DFT results

P on Si's site near the interface of SiO2 on Si(001) (model 3), 3.4 Å into the Si from interface 1
functional: r²SCAN
remark: one site in one model; shallow levels aren't counted
defect charge stable across the Si bandgap: 1 e

F-decorated V_O near the interface of Hf0.5Zr0.5O2/SiO2/Si(001), 0.1 Å into the amorphous SiO2 from interface 2, the first interface of SiO2 with Hf0.5Zr0.5O2
functional: HSE06
remark: one site in one model; shallow levels aren't counted
defect charge stable across the Si bandgap: 1 e

regular Hf atom (as a self-trapping site) near the interface of La-doped HfO2/SiO2 on Si(001), 0.7 Å deep in amorphous HfO2 from its first interface with SiO2, interface 2, site bonded to 5 O
functional: HISS
remark: one site in one model; shallow levels aren't counted
defect charge stable across the Si bandgap: 0.00 e

Si dangling bond (backed by two N and one O) with an added NH2 near the Si2N2O/Si(001) interface, 3.4 Å into the a-Si2N2O from interface 2
functional: HSE06
remark: one site in one model; shallow levels aren't counted; a lower structure may be missing; the passivant also bonds to other atoms
defect charge stable across the Si bandgap: 0.00 e